Calculated properties

Compound	Case	Theory	Remark	Result
amorphous InGaZnO4 (cooled at 270 K/ps)	O atom (bonded to 3 Ga and 1 Zn; to 3 Ga without the defect; 3.77 Å from the defect) at an O vacancy (charge +2; the missing O was bonded to 1 In, 2 Ga and 1 Zn; nearest metals Ga at 2.1 Å, In at 2.2 Å, Ga at 2.3 Å, Zn at 2.4 Å and Ga at 3.6 Å)	r²SCAN	not checked against measurements; a learned potential made the glass; without the cell's charged background, about 0.2 eV higher per unit of positive charge; with the core hole its sign may differ	initial-state O 1s binding-energy shift (relative to its element's mean in the defect-free film) 0.13 eV; initial-state O 1s binding-energy shift (relative to the same atom without the defect) 0.01 eV
Mo3/Ti(0001)	most favorable lying-down configuration	PBEsol	the program warned about an electronic state; the slab's magnetism may be an artefact	shortest Mo-Mo distance within the cluster 2.35 Å; shortest distance to a surface Ti atom 2.37 Å; net Hirshfeld spin moment on the cluster 0.0 μB; adhesion energy against the free cluster frozen in this shape (positive if bound) 12.06 eV